Within r2SCAN, YScSi2O7 (C2) is found to have an electrons per atom (filled shells, Y 4d) of 1.1, a band centre from the valence band top (filled shells, Y 4d) of -2.74 eV, an electrons per atom (filled shells, Sc 3d) of 1.1, a band centre from the valence band top (filled shells, Sc 3d) of -2.70 eV, an electrons per atom (filled shells, Si 3p) of 0.9 and a band centre from the valence band top (filled shells, Si 3p) of -3.97 eV.

Within r2SCAN, ScMgRh4In2 (P4/mmm) is found to have an electrons per atom (filled shells, In 5p) of 2.3 and a band centre from the Fermi level (filled shells, In 5p) of -3.26 eV.

PaSc2Os3 (#164) was studied in r2SCAN, where its electrons per atom (filled shells, Os 5d) equals 7.0 and its band centre from the Fermi level (filled shells, Os 5d) equals -2.55 eV.

Y2IrAgC (#123) was studied in r2SCAN, where its electrons per atom (filled shells, Y 4d) equals 2.1, its band centre from the Fermi level (filled shells, Y 4d) equals -2.65 eV, its electrons per atom (filled shells, Ir 5d) equals 7.5, its band centre from the Fermi level (filled shells, Ir 5d) equals -3.34 eV, its electrons per atom (filled shells, Ag 4d) equals 9.8 and its band centre from the Fermi level (filled shells, Ag 4d) equals -5.14 eV.

Within r2SCAN, CoNiZn2 (#123) is found to have an electrons per atom (filled shells, Co 3d) of 7.9, a band centre from the Fermi level (filled shells, Co 3d) of -2.44 eV, an electrons per atom (filled shells, Ni 3d) of 9.1, a band centre from the Fermi level (filled shells, Ni 3d) of -1.88 eV, an electrons per atom (filled shells, Zn 3d) of 10 and a band centre from the Fermi level (filled shells, Zn 3d) of -7.54 eV.

Gd2Cu2Tl (Cmmm) was studied in r2SCAN, where its electrons per atom (filled shells, Gd 5d) equals 2.2, its band centre from the Fermi level (filled shells, Gd 5d) equals -2.11 eV, its electrons per atom (filled shells, Gd 4f) equals 7.0, its band centre from the Fermi level (filled shells, Gd 4f) equals -5.55 eV, its electrons per atom (filled shells, Cu 3d) equals 9.7 and its band centre from the Fermi level (filled shells, Cu 3d) equals -3.33 eV.

Within r2SCAN+rVV10, KLa2CuS4 (#63) is found to have an electrons per atom (filled shells, K 3p) of 6.0, a band centre from the valence band top (filled shells, K 3p) of -13.42 eV, an electrons per atom (filled shells, La 5d) of 1.8, an electrons per atom (filled shells, La 4f) of 0.2, a band centre from the valence band top (filled shells, La 4f) of -1.67 eV and an electrons per atom (filled shells, Cu 3d) of 9.7.

Within r2SCAN, BaScIn2 (#123) is found to have an electrons per atom (filled shells, Ba 5p) of 5.9, a band centre from the Fermi level (filled shells, Ba 5p) of -14.25 eV, an electrons per atom (filled shells, Sc 3d) of 1.8, a band centre from the Fermi level (filled shells, Sc 3d) of -1.57 eV, an electrons per atom (filled shells, In 5s) of 1.4 and a band centre from the Fermi level (filled shells, In 5s) of -5.41 eV.

Rh2IrPt (#166) was studied in r2SCAN, where its electrons per atom (filled shells, Rh 4d) equals 8.2, its band centre from the Fermi level (filled shells, Rh 4d) equals -3.09 eV, its electrons per atom (filled shells, Ir 5d) equals 7.8, its band centre from the Fermi level (filled shells, Ir 5d) equals -3.99 eV, its electrons per atom (filled shells, Pt 5d) equals 8.9 and its band centre from the Fermi level (filled shells, Pt 5d) equals -3.82 eV.

Within r2SCAN, AgZn2F5 (#63) is found to have an electrons per atom (filled shells, Ag 4d) of 10, a band centre from the valence band top (filled shells, Ag 4d) of -1.02 eV, an electrons per atom (filled shells, Zn 3d) of 10, a band centre from the valence band top (filled shells, Zn 3d) of -4.62 eV, an electrons per atom (filled shells, F 2p) of 5.8 and a band centre from the valence band top (filled shells, F 2p) of -4.39 eV.

Within r2SCAN+U, CdFe(SO4)2 (C2/m) is found to have an electrons per atom (filled shells, O 2p) of 5.0 and a band centre from the valence band top (filled shells, O 2p) of -4.57 eV.

Within r2SCAN, CaAlGe (#62) is found to have an electrons per atom (filled shells, Al 3p) of 2.2, a band centre from the Fermi level (filled shells, Al 3p) of -4.14 eV, an electrons per atom (filled shells, Ge 4s) of 1.5, a band centre from the Fermi level (filled shells, Ge 4s) of -8.90 eV, an electrons per atom (filled shells, Ge 4p) of 3.5 and a band centre from the Fermi level (filled shells, Ge 4p) of -3.28 eV.